[LAK on r2SCAN geometries] amorphous InGaZnO4 (a-InGaZnO4), O atom (bonded to 2 In and 1 Ga; 3.15 Å from the defect) at an O vacancy holding one H (charge +1; as H on metal; the missing O was bonded to 1 In and 3 Zn; nearest metals Zn at 1.8 Å, Zn at 2.0 Å, In at 2.2 Å, Zn at 2.6 Å and Ga at 3.3 Å) (remark: such values missed their lab check; a learned potential made the glass): quadrupole coupling C_Q of ¹⁷O = 5.28 MHz